r²SCAN + dilute-defect thermodynamics run on palladium silicide (P-62m), 0.2 at.% excess Si (remark: this method missed its lab check on diffusion in compounds; a lower path may exist; may not be converged with the cell's size; the crystal distorts easily, so it may depend on the cell) finished: effective activation energy at 300 °C of diffusion by the Pd antisite-vacancy pair, formation plus migration (in the basal plane) = 6.10 eV